Computed values

Compound & Case & Theory & Remark & Result \\
\hline
Cu at the Σ11 (113)[1-10] symmetric tilt grain boundary in fcc Ir & one solute atom per 0.86 nm² & r²SCAN & not checked against measurements & surface segregation energy from a substitutional site in bulk Ir, solute left at its as-cleaved site (negative if bound) -0.75 eV \\
S at the Ir(111)/3C-SiC(111) coincidence interface with Si-terminated SiC & 1 solute per 0.77 nm², 4:3 surface unit cell match, twist angle 30°, SiC strain 1.9% and 1.9% & r²SCAN & not checked against measurements; an idealized interface, with no sites tried inside the SiC; the conductor would break within itself first; includes a transfer of charge that parted faces wouldn't have & E$_{seg}$^FS, solute from a bulk substitutional site in Ir to the SiC fracture surface (negative = binding) -4.80 eV \\